Calculated properties

AlH3(N(CH3)3)(a) → AlH3(a) + N(CH3)3(a) over Mo (110) at an I precoverage of 5.3 per nm², in-plane cell area 1.12 nm² by optB88-vdW//rev-vdW-DF2 (remark: the same calculation in rev-vdW-DF2 missed its lab check on clean surfaces' barriers; it may split as it lands; the layer rearranges into a higher form than its reference, and a lower one may exist; no saddle, and the path may rise further) -> barrier along the proposed path, relative to the adsorbed reactant 1.67 eV
surface reaction HCO* → CH* + O* over ZrSi2(021), Si-terminated, axes c < a < b by RPBE//rev-vdW-DF2 (remark: no saddle was found on the path) -> barrier along the proposed path, relative to the adsorbed reactant 0.71 eV
the reaction SiClF2* → SiClF* + F* on Si/Ti-terminated Ti5Si3(0001) by rev-vdW-DF2 (remark: this method missed its lab check; the program warned about an electronic state; no saddle was found on the path) -> barrier along the proposed path, relative to the adsorbed reactant 0.49 eV
reaction Mo((CH3)3CN)2(N(CH3)2)2* → Mo((CH3)3CN)2(N(CH3)2)* + N(CH3)2* on Si-terminated Mo5Si3(110) by RPBE//rev-vdW-DF2 (remark: the barrier may be far too high, as the top wasn't joined to the reactant; no saddle, as the path falls straight to the products; the reactant is unbound in this method, so this means little) -> barrier along the proposed path, relative to the adsorbed reactant 0.77 eV
RhCl(PF3)2* dissociation to Rh(PF3)2* + Cl* on C2H5/Rh(111) with 5.1 C2H5 species/nm², in-plane cell area 1.57 nm² by r2SCAN+rVV10//rev-vdW-DF2 (remark: the same calculation in rev-vdW-DF2 missed its lab check on clean surfaces' barriers; the barrier may be too high, as the path starts above the reactants' lowest state; no saddle was found on the path; the slab's lower magnetic state isn't used) -> barrier along the proposed path, relative to the adsorbed reactant 0.28 eV, apparent barrier along the proposed path, referenced to the gas-phase reactant -1.96 eV, E_max(covered) − E_max(clean) along the proposed path, each referenced to the gas 1.71 eV
elementary step SiH2OC(CF3)(CHC(CF3)(O))* → SiHOC(CF3)(CHC(CF3)(O))* + H* over the Ir(100) slab by RPBE//rev-vdW-DF2 (remark: no saddle was found on the path) -> barrier along the proposed path, relative to the adsorbed reactant 0.03 eV
surface reaction Si2H6* → SiH3SiH2* + H* over NiSi(111) (Ni/Si termination) at an iPr-amd coverage of 1.3 per nm², 1.54 nm² cell, iPr-amd: N,N'-diisopropylacetamidinate by optB88-vdW//rev-vdW-DF2 (remark: the same calculation in rev-vdW-DF2 missed its lab check on clean surfaces' barriers; an adsorbed state may be short-lived; the layer rearranges into a higher form than its reference, and a lower one may exist; the barrier may be far too high, as the top wasn't joined to the reactant; no saddle, as the path falls straight to the products) -> barrier along the proposed path, relative to the adsorbed reactant 0.49 eV
the reaction Hf(HN(CH3)2)(N(CH3)2)(NH2)(Cp)* → Hf(N(CH3)2)(NH2)(Cp)* + HN(CH3)2* on Hf/N-terminated HfN(100) by r2SCAN+rVV10//rev-vdW-DF2 (remark: the same calculation in rev-vdW-DF2 missed its lab check; the barrier may be far too high, as the path may not begin at the reactant's lowest pose; no saddle, as the path falls straight to the products) -> barrier along the proposed path, relative to the adsorbed reactant 0.73 eV
the reaction Si2H6* → 2 SiH3* on Si-terminated NiSi2(111) precovered with 9.5 Cl per nm², 1.15 nm² cell by RPBE//rev-vdW-DF2 (remark: the surface itself rearranges; the layer rearranges into a higher form than its reference, and a lower one may exist; no saddle, and the path may rise further; the reactant is unbound in this method, so this means little) -> barrier along the proposed path, relative to the adsorbed reactant 4.17 eV
surface reaction ZnCl2_ads → ZnCl_ads + Cl_ads on single-crystal W(110) by rev-vdW-DF2 (remark: this method missed its lab check; no saddle was found on the path) -> barrier along the proposed path, relative to the adsorbed reactant 0.00 eV
reaction O3* → O2* + O* on Ru(10-15) precovered with 1.2 DMPD per nm², 1.69 nm² cell, dmpd: 2,4-dimethylpentadienyl by RPBE//rev-vdW-DF2 (remark: an adsorbed state may be short-lived; it may split as it lands; no saddle was found on the path) -> barrier along the proposed path, relative to the adsorbed reactant 0.00 eV, proposed-path E_max relative to infinitely separated product adsorbates 3.32 eV
Si3H8(ads) → SiH3SiH2SiH2(ads) + H(ads) on TaSi2(10-12) (Si termination, I precoverage 6.5 nm⁻²), in-plane cell area 1.53 nm² by RPBE//rev-vdW-DF2 (remark: the surface itself rearranges; an adsorbed state may be short-lived; it may split as it lands; the search may have missed a lower arrangement of the layer; the barrier may be far too high, as the top wasn't joined to the reactant; no saddle, as the path falls straight to the products; further bonds break past the saddle; the reactant is unbound in this method, so this means little) -> barrier along the proposed path, relative to the adsorbed reactant 3.00 eV
elementary step Si2H6* → SiH3SiH2* + H* on NbSi2(10-12) (Si termination) with CH3O pre-adsorbed at 7.8 per nm², in-plane cell area 1.53 nm² by rev-vdW-DF2 (remark: this method missed its lab check on clean surfaces' barriers; the surface itself rearranges; an adsorbed state may be short-lived; it may split as it lands; the barrier may be far too high, as the top wasn't joined to the reactant; no saddle, as the path falls straight to the products) -> barrier along the proposed path, relative to the adsorbed reactant 1.14 eV
fragmentation of surface-bound Al(CH3)2Cl into Al(CH3)Cl and CH3 adsorbates on Al-terminated Al3Ta(110) after preadsorption of 17.9 × 10¹⁴ Ta atoms/cm², in-plane cell area 1.4 nm² by optB88-vdW//rev-vdW-DF2 (remark: the same calculation in rev-vdW-DF2 missed its lab check on clean surfaces' barriers; a bond is so stretched that an adsorbate may be little more than its pieces; an adsorbed state may be short-lived; it may split as it lands; no saddle, as the path falls straight to the products; further bonds break past the saddle) -> barrier along the proposed path, relative to the adsorbed reactant 0.05 eV
the reaction Al(dmap)(CH3)2* → Al(dmap)(CH3)* + CH3* on Al-terminated NiAl(100), dmap: 1-dimethylamino-2-propoxide by optB88-vdW//rev-vdW-DF2 (remark: the same calculation in rev-vdW-DF2 missed its lab check; no saddle, as the path falls straight to the products; the top lies below the separated reactants or products) -> barrier along the proposed path, relative to the adsorbed reactant -0.02 eV, apparent barrier along the proposed path, referenced to the gas-phase reactant -2.34 eV
elementary step RuCl2(CO)3* → RuCl(CO)3* + Cl* on RuAl(100) (Al termination) with CH3CH(CH2)CH3 pre-adsorbed at 1.9 per nm², in-plane cell area 1.07 nm² by RPBE//rev-vdW-DF2 (remark: it may split as it lands; no saddle was found on the path) -> barrier along the proposed path, relative to the adsorbed reactant 0.25 eV
surface reaction AlH(CH3)2I* → Al(CH3)2I* + H* over θ-CuAl2(101) (Al/Cu termination) by r2SCAN+rVV10//rev-vdW-DF2 (remark: the same calculation in rev-vdW-DF2 missed its lab check; a bond is so stretched that an adsorbate may be little more than its pieces; the barrier may be far too high, as the path may not begin at the reactant's lowest pose; the path may not begin at the reactant's pose; no saddle was found on the path) -> barrier along the proposed path, relative to the adsorbed reactant 0.41 eV
the reaction Mo(PF3)3* → Mo(PF3)2* + PF3* on Mo/Si-terminated tetragonal MoSi2(110) by RPBE//rev-vdW-DF2 (remark: a ligand is bound by another atom than usual; no saddle, and the path may rise further) -> barrier along the proposed path, relative to the adsorbed reactant 0.03 eV
fragmentation of surface-bound Si3H8 into SiH3SiH2 and SiH3 adsorbates on Si-terminated Mo3Si(110) after preadsorption of 17.0 × 10¹⁴ O atoms/cm², in-plane cell area 1.35 nm² by r2SCAN+rVV10//rev-vdW-DF2 (remark: the same calculation in rev-vdW-DF2 missed its lab check on clean surfaces' barriers; the surface itself rearranges; the layer rearranges into a lower form than its reference; an adsorbed state may be short-lived; it may split as it lands; the layer has a lower arrangement that the search missed; the program warned about an electronic state; counts from the reactant's rearranged layer; the top may be too high, as its layer is in a higher form than the reactant's; the search may have missed a lower arrangement of the layer; may include a further rebuilding of the surface; no saddle, and the path may rise further) -> barrier along the proposed path, relative to the adsorbed reactant 3.16 eV
reaction AlH3(N(CH3)3)* → AlH3* + N(CH3)3* on Al/Co-terminated CoAl(110) precovered with 6.6 CO per nm², in-plane cell area 0.91 nm² by r2SCAN+rVV10//rev-vdW-DF2 (remark: the same calculation in rev-vdW-DF2 missed its lab check on clean surfaces' barriers; no saddle, and the path may rise further; the slab's lower magnetic state isn't used) -> barrier along the proposed path, relative to the adsorbed reactant 1.49 eV, apparent barrier along the proposed path, referenced to the gas-phase reactant -2.06 eV
dissociation of adsorbed AlI3 into AlI2* and I* on the Al/Rh-terminated (110) surface of RhAl at an I precoverage of 4.9 nm⁻², in-plane cell area 1.01 nm² by r2SCAN+rVV10//rev-vdW-DF2 (remark: the same calculation in rev-vdW-DF2 missed its lab check on clean surfaces' barriers; an adsorbed state may be short-lived; the barrier may be too high, as the path starts above the reactants' lowest state; no saddle, and the path may rise further) -> barrier along the proposed path, relative to the adsorbed reactant 0.29 eV
the reaction SiH3Br* → SiH2Br* + H* on Sc/Si-terminated ScSi(010) (axes c < a < b) by RPBE//rev-vdW-DF2 (remark: it probably has a faster way to split; no saddle was found on the path) -> barrier along the proposed path, relative to the adsorbed reactant 0.00 eV, apparent barrier along the proposed path, referenced to the gas-phase reactant -0.94 eV
reaction Ni(PF3)2* → Ni(PF3)* + PF3* on Ni-terminated δ-Ni2Si(100) (axes b < a < c) by RPBE//rev-vdW-DF2 (remark: no saddle, as the path falls straight to the products) -> barrier along the proposed path, relative to the adsorbed reactant 0.07 eV
the reaction SiBrI* → SiBr* + I* on Si-terminated C54-TiSi2(111) by RPBE//rev-vdW-DF2 (remark: no saddle, as the path falls straight to the products) -> barrier along the proposed path, relative to the adsorbed reactant 0.33 eV